Computed values

Formula; System; Method; H-Cl distance (bond that the reaction forms) [Å]; H-Cl Mayer bond order (bond that the reaction forms)
entrance-channel complex of the gas-phase Zr(OH)2Cl2 + H2O → Zr(OH)3Cl + HCl protolysis; singlet; ωB97X-D3(BJ); 2.62; 0.02
entrance-channel complex of the gas-phase Mo(OH)Cl4 + H2O → Mo(OH)2Cl3 + HCl protolysis; doublet; ωB97X-D3(BJ); 2.62; 0.00
entrance-channel complex of the gas-phase W(OH)2Cl3 + H2O → W(OH)3Cl2 + HCl protolysis; doublet; ωB97X-D3(BJ); 2.72; 0.02